First-principles data

[binary-encounter-Bethe (BEB) theory on Hartree-Fock orbitals with an ωB97M-V threshold] gaseous FeBr(CO)3, name: bromotricarbonyliron (remark: not checked against measurements; a ground state's spin is unsure): electron-impact ionization rate coefficient (Maxwellian electrons, kT = 2 eV) = 4e-16 m³/s, electron-impact ionization rate coefficient (Maxwellian electrons, kT = 3 eV) = 2.9e-15 m³/s, electron-impact ionization rate coefficient (Maxwellian electrons, kT = 5 eV) = 1.8e-14 m³/s
[binary-encounter-Bethe (BEB) theory on G0W0 levels//ωB97X-D3(BJ)] gaseous RuS3, name: ruthenium trisulfide (remark: not checked against measurements): electron-impact ionization rate coefficient (Maxwellian electrons, kT = 2 eV) = 7.2e-16 m³/s, electron-impact ionization rate coefficient (Maxwellian electrons, kT = 3 eV) = 5.4e-15 m³/s, electron-impact ionization rate coefficient (Maxwellian electrons, kT = 5 eV) = 3.1e-14 m³/s, electron-impact ionization rate coefficient (Maxwellian electrons, kT = 10 eV) = 1.4e-13 m³/s